Computed values

Within harmonic transition-state theory on RPBE//rev-vdW-DF2, the reaction H2* → 2 H* on Mo(321) precovered with 7.2 Br per nm² (1.11 nm² cell) is found to have a log₁₀ of the forward rate constant kf (s⁻¹) at 200 °C of 12.5, a log₁₀ of the forward rate constant kf (s⁻¹) at 300 °C of 12.6, a log₁₀ of the forward rate constant kf (s⁻¹) at 400 °C of 12.6, a log10 of the reverse rate constant in s⁻¹ at 300 °C, per site at unit coverages of 2.0 and a log10(reaction probability per collision from the gas) at 300 °C, site blocking by the layer ignored of -3.0. Within harmonic transition-state theory on r²SCAN+rVV10//rev-vdW-DF2, the reaction cyclo[CH2CH2CH2CHCHCH]* → chd* + H* on Si/Ti-terminated Ti5Si3(0001) (chd: 1,3-cyclohexadiene) (remark: the same calculation in rev-vdW-DF2 missed its lab check on barriers; run without spin, with rev-vdW-DF2's change with spin added; the program warned about an electronic state) is found to have a log₁₀ of the forward rate constant kf (s⁻¹) at 200 °C of 6.8, a log₁₀ of the forward rate constant kf (s⁻¹) at 300 °C of 7.8, a log₁₀ of the forward rate constant kf (s⁻¹) at 400 °C of 8.5 and a log10 of the reverse rate constant in s⁻¹ at 300 °C, per site at unit coverages of -2.3. the cleavage of CHCNH2* into CHCNH* and H* on the Al/Cu-terminated (101) surface of θ-phase CuAl2 was studied in harmonic transition-state theory on RPBE//rev-vdW-DF2 (remark: the surface itself rearranges), where its log₁₀ of the forward rate constant kf (s⁻¹) at 200 °C equals -2.4, its log₁₀ of the forward rate constant kf (s⁻¹) at 300 °C equals 0.1, its log₁₀ of the forward rate constant kf (s⁻¹) at 400 °C equals 2.0, its log10 of the reverse rate constant in s⁻¹ at 300 °C, per site at unit coverages equals 4.0 and its log10 of the reactive sticking probability at 300 °C equals -2.5. Al(acac)I2* → AlI2* + acac* on the Al-terminated NiAl(100) surface (acac: acetylacetonate) was studied in harmonic transition-state theory on optB88-vdW//rev-vdW-DF2 (remark: the same calculation in rev-vdW-DF2 missed its lab check on barriers; a lower path, on which other bonds change too, may exist; only an estimate, as no saddle converged), where its log₁₀ of the forward rate constant kf (s⁻¹) at 200 °C equals 5.0, its log₁₀ of the forward rate constant kf (s⁻¹) at 300 °C equals 6.5, its log₁₀ of the forward rate constant kf (s⁻¹) at 400 °C equals 7.5 and its log10 of the reactive sticking probability at 300 °C equals 0.0. Within harmonic transition-state theory on RPBE//rev-vdW-DF2, Mo(NH3)Br3*-to-Mo(HBr)(NH2)Br2* conversion on Mo/N-terminated beta-Mo2N(001) (remark: the barrier may be too low, as DFT didn't follow the whole path; the barrier may be far too high, as the path may not begin at the reactant's lowest pose) is found to have a log₁₀ of the forward rate constant kf (s⁻¹) at 200 °C of -7.5, a log₁₀ of the forward rate constant kf (s⁻¹) at 300 °C of -3.9, a log₁₀ of the forward rate constant kf (s⁻¹) at 400 °C of -1.3 and a base-10 logarithm of the reverse reaction rate constant in s⁻¹ at 300 °C of 6.7. Within harmonic transition-state theory on RPBE//rev-vdW-DF2, the surface reaction cyclo[C(CHO)CHCHCHCH](ads) → cyclo[C(CO)CHCHCHCH](ads) + H(ads) on Ir(100) is found to have a log₁₀ of the forward rate constant kf (s⁻¹) at 200 °C of 6.6, a log₁₀ of the forward rate constant kf (s⁻¹) at 300 °C of 7.7, a log₁₀ of the forward rate constant kf (s⁻¹) at 400 °C of 8.5 and a log10 of the reverse rate constant in s⁻¹ at 300 °C, per site at unit coverages of 3.0. the reaction Ni(CH2CHCH2)2* → Ni(CH2CHCH2)(CH2CHCH)* + H* on Ni-terminated δ-Ni2Si(100) (axes b < a < c) precovered with 4.8 I per nm² (1.05 nm² cell) was studied in harmonic transition-state theory on RPBE//rev-vdW-DF2 (remark: close to its periodic image, so may depend on the cell's size; may be too fast, as any rise to the separated fragments isn't counted; the reactant is unbound in this method, so this means little), where its log₁₀ of the forward rate constant kf (s⁻¹) at 200 °C equals 1.3, its log₁₀ of the forward rate constant kf (s⁻¹) at 300 °C equals 3.2 and its log₁₀ of the forward rate constant kf (s⁻¹) at 400 °C equals 4.6. the reaction Al(N(CH3)2)Cl* → AlCl* + N(CH3)2* on Al/Cu-terminated η2-CuAl(001) (axes b < c < a) was studied in harmonic transition-state theory on RPBE//rev-vdW-DF2, where its log₁₀ of the forward rate constant kf (s⁻¹) at 200 °C equals 3.1, its log₁₀ of the forward rate constant kf (s⁻¹) at 300 °C equals 5.0, its log₁₀ of the forward rate constant kf (s⁻¹) at 400 °C equals 6.4 and its log10 of the reverse rate constant in s⁻¹ at 300 °C, per site at unit coverages equals 10.3.